DFT results

Lu₂ZnC in P6₃/mmc, with the lattice vectors of Sc₂ZnC by HSE06 -> theoretical band gap 0.00 eV
AuSnSb in P3m1 by HSE12s -> theoretical band gap 0.00 eV
ordered GaP₀.₈Sb₀.₂ in I-4, with the lattice vectors of In₅P₄Sb by PBEsol0 -> theoretical band gap 0.80 eV
K₂MgTe₂ in Ibam by CAM-B3LYP -> theoretical band gap 5.73 eV
Sr₃Ag₂Sn₂P₄ in P-3m1 by HSEsol -> theoretical band gap 0.00 eV
Cs₂YbCl₄ in I4/mmm, (001) biaxial strain, ε = +0.75% by r2SCAN -> theoretical band gap 0.73 eV
MgAg₂SiSe₄ in I-42m by HSE06 -> theoretical band gap 1.78 eV
tetragonal SrC₂ by PBEsol -> theoretical band gap 1.39 eV
PdNi₂Ga in P4/mmm, (110) biaxial strain, ε = -0.8% by PBEsol -> theoretical band gap 0.00 eV
YRhTe in F-43m, (111) biaxial strain, ε = -1.6% by HSE06 -> theoretical band gap 0.89 eV
CsNaSe in P4/nmm, with the lattice vectors of RbNaSe by HSE06 -> theoretical band gap 3.35 eV
Sc₂Pd₂Zn in C2/m by HSE06 -> theoretical band gap 0.00 eV
ordered YAl₀.₅In₀.₅O₃ in Cm by DD-r2SCANH -> theoretical band gap 5.54 eV
Zn₇Se₂S₄Te in Cm by PBEsol -> theoretical band gap 0.93 eV
epsilon-Ni₃N, (10-10) in-plane biaxial strain of +2.4%, no out-of-plane cell relaxation by r2SCAN -> theoretical band gap 0.00 eV
Ni₅Cu in P4/mmm by PBEsol -> theoretical band gap 0.00 eV
Ag₂HgGeS₃Te in Cm by GW (G0W0 from r2SCAN) (remark: doubtful) -> theoretical band gap 0.74 eV
TiSiO₄ in Pnc2 by r2SCAN-L -> theoretical band gap 2.38 eV
ZrTi₂Ni₃Si₃ in P3m1 by HSE06 -> theoretical band gap 0.98 eV
B₃NP₂ in Imm2, [010] axis strained uniaxially by -1.5% by HSE06 -> theoretical band gap 1.64 eV
InGaAlN₃ in Cm, (010) in-plane biaxial strain of +1.6%, no out-of-plane cell relaxation by HSE06 -> theoretical band gap 2.18 eV
LaInO₃ in P6₃/mmc, (0001) biaxial strain, ε = -1.2% by HSE06 (remark: doubtful: the k-points may have missed a band edge, or a crossing of bands) -> theoretical band gap 3.75 eV
PbSn₃Se₄ in Cmmm by CAM-B3LYP -> theoretical band gap 2.26 eV
CoNiZnSn in F-43m by HSE12s -> theoretical band gap 0.00 eV